First-principles data

alpha-quartz BeF$_2$
functional: r2SCAN
root-mean-square displacement of beryllium along the c axis at 298 K: 0.100 Å
square root of the mean-square displacement (MSD) of Be along an axis normal to c at 298 K: 0.105 Å
root-mean-square displacement of fluorine along the c axis at 298 K: 0.128 Å
square root of the mean-square displacement (MSD) of F along an axis normal to c at 298 K: 0.133 Å

C$_{16}$H$_8$N$_2$ (P$\bar{1}$)
functional: r2SCAN+rVV10 shifted to the HSE06 gap
absorption coefficient at 589 nm from direct transitions: 5.3 per μm

Pd$_2$CuAu$_3$In$_3$ (P$\bar{6}$2m)
functional: r2SCAN
magnitude of e²qQ/h at the Au site: 49.8 MHz
highest-frequency Au NQR line: 24.9 MHz

ZnGa$_2$O$_4$ spinel, Zn self-interstitial (Zn$_{\mathrm{i}}$), in the growth environment that most promotes this defect
functional: r2SCAN with HSE06 band edges
remark: further charges may be stable
formation energy (charge +1, Fermi level at VBM): 1.08 eV

Cmc21 K2S3(010) on I4/mmm CaO2(001)
functional: r2SCAN+rVV10 with HSE06 band edges
remark: this method missed its lab check
conduction-band edge of K$_2$S$_3$ above that of CaO$_2$: -0.82 eV

RbHfF$_5$ (Cmce), F self-interstitial (F$_{\mathrm{i}}$), in the growth environment that most promotes this defect
functional: r2SCAN with HSE06 band edges
formation energy (charge +1, Fermi level at VBM): 0.67 eV

Co$_3$Ru (P$\bar{6}$m2)
functional: r2SCAN
Co phonon band center: 184 cm⁻¹
Ru phonon band center: 189 cm⁻¹

HfMnAu6 (C2/m)
functional: r2SCAN+SOC
orbital moment per Hf atom for M ∥ [−0.27 0 1]: 0.004 μB
orbital moment per Mn atom for M ∥ [−0.27 0 1]: 0.004 μB
orbital moment per Hf atom for M ∥ [1 0 0.72]: -0.001 μB
orbital moment per Mn atom for M ∥ [1 0 0.72]: -0.005 μB

non-crystalline Sb–Se–S (19 at.% Sb, 5 at.% Se and 76 at.% S)
functional: r2SCAN+rVV10
mean coordination number: 2.195
per-atom formation energy: -0.048 eV per atom

Fe$_2$Pt$_6$Au (C2/m)
functional: r2SCAN+SOC
magnetocrystalline anisotropy energy per unit volume: 3.39 MJ/m³
MAE: 1.4 meV per magnetic atom
μ₀H_K: 12 T
magnetic hardness parameter √(K/(μ₀M_s²)): 2.79
theoretical limit of the magnetic energy product (BH)_max: 109 kJ/m³

Ba2La3Si3O12F (P63/m), holes
functional: r2SCAN+SOC
remark: The holes are so heavy that they may hop rather than move in bands, which the calculation assumes
maximum PF/τ at 300 K: 4.9 ×10¹⁰ W/(m K² s)
maximum PF/τ at 600 K: 8.6 ×10¹⁰ W/(m K² s)
maximum PF/τ at 900 K: 10 ×10¹⁰ W/(m K² s)

SiB$_3$ (Imma), interstitial H atom (H$_{\mathrm{i}}$)
functional: HSE06
(+1/-1) level relative to the valence band maximum: 1.65 eV
(+1/-1) level's depth below the conduction band minimum: 0.53 eV

TiMnCo$_2$Ir$_2$Ga$_2$ (P$\bar{4}$m2)
functional: r2SCAN+SOC
μ$_{orb}$ of Mn (spins ∥ c): 0.047 μB
μ$_{orb}$ of Co (spins ∥ c): 0.014 μB
μ$_{orb}$ of Ir (spins ∥ c): -0.021 μB
orbital contribution to the Ti magnetic moment with spins oriented along the a axis: -0.010 μB
orbital contribution to the Mn magnetic moment with spins oriented along the a axis: 0.050 μB

LaCo4B (P6/mmm)
functional: r2SCAN
occupation n_5d per La atom: 2.5
occupied La 5d band centre relative to E$_F$: -2.97 eV
occupation n_4f per La atom: 0.3
occupied La 4f band centre relative to E$_F$: -1.90 eV
occupation n_3d per Co atom: 7.8
occupied Co 3d band centre relative to E$_F$: -2.30 eV

NbVO$_4$ (I4$_1$md), V 2p XPS peak, reference: vanadium, in space group 229
functional: r2SCAN
VBM-referenced binding energy (BE): 512.34 eV
core-hole screening contribution to the binding energy shift: -0.29 eV

Ti$_3$FeCo$_2$ (P$\bar{3}$m1)
functional: r2SCAN+SOC
μ$_{orb}$ of Fe (spins ∥ c): 0.021 μB
orbital contribution to the Fe magnetic moment with spins oriented along the a axis: 0.021 μB

La$_3$AuZn$_3$ (Imm2), 197Au Mössbauer spectrum
functional: r2SCAN
quadrupole splitting ΔE$_Q$ of Au: 4.59 mm/s
electric field gradient (EFG) V$_{zz}$ at gold nuclei: 43.1 ×10²¹ V/m²
asymmetry parameter of the electric field gradient at Au: 0.19

FrTi$_2$Cl$_7$ (P2$_1$/m)
functional: r2SCAN+U+rVV10
antiferromagnetic transition temperature: 2.2 K

full-Heusler Fe$_2$NbAl (Fm$\bar{3}$m)
functional: r2SCAN
m*$_{pol}$ (electron): 0.29 mₑ

Na4LiOsO6 (C2/m), 189Os Mössbauer spectrum
functional: r2SCAN
Os quadrupole interaction eQV_zz: 7.03 mm/s
electric field gradient (EFG) V$_{zz}$ at osmium nuclei: 9.87 ×10²¹ V/m²
asymmetry parameter of the electric field gradient at Os: 0.57

NaNd(SO$_4$)$_2$ (P$\bar{1}$), temperature: 300 K
functional: r2SCAN
4ph percentage of the scattering rate of heat-carrying modes: 14
off-diagonal contribution to lattice thermal conductivity in percent: 21

Sr2CaMg2 (P21/m)
functional: r2SCAN
DOS(E$_F$): 0.73 per eV per atom

HfNbMnFe (P4mm)
functional: r2SCAN+SOC
magnetocrystalline anisotropy energy per unit volume: 0.30 MJ/m³
MAE: 0.11 meV per magnetic atom

SrAu$_2$SiSe$_4$ (I222)
functional: r2SCAN+rVV10
magnitude of e²qQ/h at the Au site: 522 MHz
highest-frequency Au NQR line: 261 MHz
electric field gradient (EFG) V$_{zz}$ at silicon nuclei: 0.33 ×10²¹ V/m²
asymmetry parameter of the electric field gradient at Si: 0.58